Computed values

| Compound | Case | Method | Remark | Result |
|---|---|---|---|---|
| bare CoSi2(111), ending in a Si-Co-Si trilayer | surface Si atom (bonded to 3 Co and 3 Si, and to C of the adsorbate; 0.1 Å below the adsorbate-free surface's top heavy atom) beside intact adsorbed pyrrole, coverage 0.91 per nm² | RPBE ΔSCF on r2SCAN+rVV10 geometries | its lab check passed, but had no case like this | Si 2p3/2 XPS peak position on a Fermi-referenced binding-energy scale calibrated with one measured line 99.29 eV; ΔEB(Si 2p3/2) relative to the substrate line -0.20 eV |
| α-cristobalite SiO2(101) with 2.4 OSiMe3 and 2.4 OH per nm² | surface Si atom (bonded to O and 2 C, and to O of the adsorbate; 1.4 Å below the adsorbate-free surface's top heavy atom) beside reacted benzaldehyde (turned into C8H9O (with CH3 from the slab, on Si)), coverage 0.61 per nm² | HSE06 ΔSCF on r2SCAN+rVV10 geometries | its lab check passed, but had no case like this; one of several forms of this termination; other products may be lower | Si 2p3/2 core-level binding energy (CLBE, from the surface's pre-adsorption vacuum level, aligned to one measured peak) 106.25 eV; ΔEB(Si 2p3/2) relative to the substrate line -1.61 eV |
| uncovered (0001) face of ruthenium | Si atom (bonded to O and 3 C) of intact adsorbed SiMe3(OMe), at a coverage of 0.99/nm² | PBEsol ΔSCF on r2SCAN+rVV10 geometries | its lab check passed, but had no case like this; the hole is probably overscreened in this small cell | Si 2p3/2 XPS peak position on a Fermi-referenced binding-energy scale calibrated with one measured line 101.16 eV |
| adsorbate-free β-Si3N4(0001) | surface Si atom (bonded to 3 N, and to N of the adsorbate; 0.2 Å below the adsorbate-free surface's top heavy atom; one of 2 alike) beside the adsorbed product of the step Hf(NEtMe)4 → Hf(NEtMe)3* + NEtMe*, at a coverage of 0.67/nm² | HSE06 ΔSCF on r2SCAN+rVV10 geometries | its lab check passed, but had no case like this; the surface is metastable, as it has a lower form; the product may have lower forms | Si 2p3/2 core-level binding energy (CLBE, from the surface's pre-adsorption vacuum level, aligned to one measured peak) 107.35 eV; ΔEB(Si 2p3/2) relative to the substrate line 0.53 eV |